{"compound": "tetragonal Be2SeS", "space_group": "P-4m2", "method": "HSE06", "remark": "doubtful: it includes the strain energy of another functional's geometry", "ΔH_mix relative to BeSe (F-43m) and BeS (F-43m) [meV per atom]": 16.26}
{"compound": "cubic Be4SeS3", "space_group": "P-43m", "method": "PBE+D4", "remark": "doubtful: it includes the strain energy of another functional's geometry", "ΔH_mix relative to BeSe (F-43m) and BeS (F-43m) [meV per atom]": 12.09}
{"compound": "Be4Se3S", "space_group": "P-43m", "method": "HSE06", "remark": "doubtful: it includes the strain energy of another functional's geometry", "ΔH_mix relative to BeSe (F-43m) and BeS (F-43m) [meV per atom]": 11.68}